According to DFT (r2SCAN), PdAs (space group P63/mmc) has a main component Vzz of the EFG tensor at As of 1.41 ×10²¹ V/m², an As quadrupolar asymmetry parameter ηQ of 0.00, a magnitude of the As quadrupole coupling constant of 10.6 MHz and a highest NQR transition frequency for As of 5.29 MHz. According to DFT (r2SCAN), Ce2NiO2Se2 (space group P-4m2) has a main component Vzz of the EFG tensor at Ni of -0.67 ×10²¹ V/m², a Ni quadrupolar asymmetry parameter ηQ of 0.00, a magnitude of the Ni quadrupole coupling constant of 2.61 MHz, a highest NQR transition frequency for Ni of 1.30 MHz, a main component Vzz of the EFG tensor at Se of 9.32 ×10²¹ V/m² and a Se quadrupolar asymmetry parameter ηQ of 0.97. At the r2SCAN+rVV10 level, C₁₆H₂₁BrO (space group P2₁, No. 4) shows a main component Vzz of the EFG tensor at O of 17.7 ×10²¹ V/m², an O quadrupolar asymmetry parameter ηQ of 0.65, a magnitude of the O quadrupole coupling constant of 11.0 MHz, a highest NQR transition frequency for O of 3.07 MHz, a main component Vzz of the EFG tensor at Br of 71.5 ×10²¹ V/m² and a Br quadrupolar asymmetry parameter ηQ of 0.11. According to DFT (r2SCAN), LaNbSn₃ (space group P6₃/mmc, No. 194) has a main component Vzz of the EFG tensor at La of -3.19 ×10²¹ V/m², a La quadrupolar asymmetry parameter ηQ of 0.00, a magnitude of the La quadrupole coupling constant of 15.9 MHz, a highest NQR transition frequency for La of 3.40 MHz, a main component Vzz of the EFG tensor at Nb of -7.98 ×10²¹ V/m² and a Nb quadrupolar asymmetry parameter ηQ of 0.00. According to DFT (r2SCAN), LiYbAlCl₆ (space group P3̄1c, No. 163) has a main component Vzz of the EFG tensor at Li of 0.008 ×10²¹ V/m², a Li quadrupolar asymmetry parameter ηQ of 0.00, a magnitude of the Li quadrupole coupling constant of 0.0074 MHz, a highest NQR transition frequency for Li of 0.0037 MHz, a main component Vzz of the EFG tensor at Yb of -3.14 ×10²¹ V/m² and an Yb quadrupolar asymmetry parameter ηQ of 0.00. At the DFT (r2SCAN) level, SrZn₅ (space group P6/mmm, No. 191) shows a main component Vzz of the EFG tensor at Sr of 1.31 ×10²¹ V/m², a Sr quadrupolar asymmetry parameter ηQ of 0.00, a magnitude of the Sr quadrupole coupling constant of 9.68 MHz and a highest NQR transition frequency for Sr of 1.61 MHz. According to DFT (r2SCAN), NaTlCa₂O₄ (space group Imma, No. 74) has a main component Vzz of the EFG tensor at Na of -0.94 ×10²¹ V/m², a Na quadrupolar asymmetry parameter ηQ of 0.14, a magnitude of the Na quadrupole coupling constant of 2.38 MHz, a highest NQR transition frequency for Na of 1.19 MHz, a main component Vzz of the EFG tensor at Tl of -28.3 ×10²¹ V/m² and a Tl quadrupolar asymmetry parameter ηQ of 0.11. According to DFT (r2SCAN), Sr₅Mn₂N₆ (space group C2/c, No. 15) has a main component Vzz of the EFG tensor at Mn of -4.93 ×10²¹ V/m², a Mn quadrupolar asymmetry parameter ηQ of 0.45, a magnitude of the Mn quadrupole coupling constant of 39.4 MHz and a highest NQR transition frequency for Mn of 11.4 MHz. At the DFT (r2SCAN) level, Y₃RhPt₂ZnIn₂ (space group Amm2, No. 38) shows a main component Vzz of the EFG tensor at Rh of -5.49 ×10²¹ V/m², a Rh quadrupolar asymmetry parameter ηQ of 0.34, a main component Vzz of the EFG tensor at Zn of 2.22 ×10²¹ V/m², a Zn quadrupolar asymmetry parameter ηQ of 0.29, a magnitude of the Zn quadrupole coupling constant of 6.54 MHz and a highest NQR transition frequency for Zn of 1.93 MHz. At the r2SCAN+U level, KCo3Fe(PO4)3 (space group Pnnm) shows a main component Vzz of the EFG tensor at K of 2.48 ×10²¹ V/m², a K quadrupolar asymmetry parameter ηQ of 0.60, a magnitude of the K quadrupole coupling constant of 3.61 MHz, a highest NQR transition frequency for K of 1.91 MHz, a main component Vzz of the EFG tensor at Fe of 16.7 ×10²¹ V/m² and a Fe quadrupolar asymmetry parameter ηQ of 0.88. At the r2SCAN+rVV10 level, K₂NiVSe₄ (space group Fddd, No. 70) shows a main component Vzz of the EFG tensor at K of 0.87 ×10²¹ V/m², a K quadrupolar asymmetry parameter ηQ of 1, a magnitude of the K quadrupole coupling constant of 1.27 MHz, a highest NQR transition frequency for K of 0.733 MHz, a main component Vzz of the EFG tensor at Ni of -12.8 ×10²¹ V/m² and a Ni quadrupolar asymmetry parameter ηQ of 0.20. At the DFT (r2SCAN) level, ZrRu₂ (space group Fd3̄m, No. 227) shows a main component Vzz of the EFG tensor at Zr of 0.07 ×10²¹ V/m², a Zr quadrupolar asymmetry parameter ηQ of 0.00, a magnitude of the Zr quadrupole coupling constant of 0.298 MHz, a highest NQR transition frequency for Zr of 0.089 MHz, a main component Vzz of the EFG tensor at Ru of -4.66 ×10²¹ V/m² and a Ru quadrupolar asymmetry parameter ηQ of 0.03. At the r2SCAN+rVV10 level, PS₂F (space group Pnna, No. 52) shows a main component Vzz of the EFG tensor at P of -4.59 ×10²¹ V/m², a P quadrupolar asymmetry parameter ηQ of 0.83, a main component Vzz of the EFG tensor at S of 17.4 ×10²¹ V/m², a S quadrupolar asymmetry parameter ηQ of 0.91, a magnitude of the S quadrupole coupling constant of 29.3 MHz and a highest NQR transition frequency for S of 16.5 MHz. According to r2SCAN+rVV10, C4H9FNO3P (space group P212121) has a main component Vzz of the EFG tensor at F of 27.8 ×10²¹ V/m² and a F quadrupolar asymmetry parameter ηQ of 0.02. At the DFT (r2SCAN) level, Pt₂MnIn (space group Pmmn, No. 59) shows a main component Vzz of the EFG tensor at Mn of 0.79 ×10²¹ V/m², a Mn quadrupolar asymmetry parameter ηQ of 0.78, a magnitude of the Mn quadrupole coupling constant of 6.33 MHz, a highest NQR transition frequency for Mn of 1.74 MHz, a main component Vzz of the EFG tensor at In of 1.11 ×10²¹ V/m² and an In quadrupolar asymmetry parameter ηQ of 0.53. At the DFT (r2SCAN) level, CoNi₂ (space group P2₁/m, No. 11) shows a main component Vzz of the EFG tensor at Co of 1.57 ×10²¹ V/m², a Co quadrupolar asymmetry parameter ηQ of 0.34, a magnitude of the Co quadrupole coupling constant of 15.9 MHz and a highest NQR transition frequency for Co of 3.37 MHz. According to r2SCAN+U, Na₂MnSiO₄(CO₃) (space group P2₁/m, No. 11) has a main component Vzz of the EFG tensor at Na of 1.18 ×10²¹ V/m², a Na quadrupolar asymmetry parameter ηQ of 0.75, a magnitude of the Na quadrupole coupling constant of 2.98 MHz, a highest NQR transition frequency for Na of 1.62 MHz, a main component Vzz of the EFG tensor at Mn of -2.13 ×10²¹ V/m² and a Mn quadrupolar asymmetry parameter ηQ of 0.32. According to r2SCAN+U, NiCoO₃ (space group P1̄, No. 2) has a main component Vzz of the EFG tensor at Ni of 1.21 ×10²¹ V/m², a Ni quadrupolar asymmetry parameter ηQ of 0.46, a magnitude of the Ni quadrupole coupling constant of 4.76 MHz, a highest NQR transition frequency for Ni of 2.46 MHz, a main component Vzz of the EFG tensor at Co of -15.1 ×10²¹ V/m² and a Co quadrupolar asymmetry parameter ηQ of 0.09. According to DFT (r2SCAN), PdCu4Ga4 (space group I4/mmm) has a main component Vzz of the EFG tensor at Pd of -3.37 ×10²¹ V/m², a Pd quadrupolar asymmetry parameter ηQ of 0.00, a magnitude of the Pd quadrupole coupling constant of 53.7 MHz, a highest NQR transition frequency for Pd of 16.1 MHz, a main component Vzz of the EFG tensor at Cu of 2.13 ×10²¹ V/m² and a Cu quadrupolar asymmetry parameter ηQ of 0.83. At the DFT (r2SCAN) level, Y3Ru4Ga4 (space group I-43m) shows a main component Vzz of the EFG tensor at Ga of -8.39 ×10²¹ V/m², a Ga quadrupolar asymmetry parameter ηQ of 0.00, a magnitude of the Ga quadrupole coupling constant of 34.7 MHz and a highest NQR transition frequency for Ga of 17.3 MHz. At the DFT (r2SCAN) level, TiO(SO₄) (space group Pnma, No. 62) shows a main component Vzz of the EFG tensor at Ti of 3.51 ×10²¹ V/m², a Ti quadrupolar asymmetry parameter ηQ of 0.50, a magnitude of the Ti quadrupole coupling constant of 21.0 MHz, a highest NQR transition frequency for Ti of 4.38 MHz, a main component Vzz of the EFG tensor at S of 0.97 ×10²¹ V/m² and a S quadrupolar asymmetry parameter ηQ of 0.86. At the DFT (r2SCAN) level, Pd₆AuSn₂ (space group C2/m, No. 12) shows a main component Vzz of the EFG tensor at Sn of 0.58 ×10²¹ V/m² and a Sn quadrupolar asymmetry parameter ηQ of 0.35. At the DFT (r2SCAN) level, CsHgF₂ (space group P2₁/c, No. 14) shows a main component Vzz of the EFG tensor at Cs of 4.25 ×10²¹ V/m², a Cs quadrupolar asymmetry parameter ηQ of 0.32, a magnitude of the Cs quadrupole coupling constant of 0.353 MHz and a highest NQR transition frequency for Cs of 0.075 MHz. According to DFT (r2SCAN), cryolite-type Na₃GaF₆ has a main component Vzz of the EFG tensor at Ga of 0.64 ×10²¹ V/m², a Ga quadrupolar asymmetry parameter ηQ of 0.98, a magnitude of the Ga quadrupole coupling constant of 2.65 MHz and a highest NQR transition frequency for Ga of 1.53 MHz.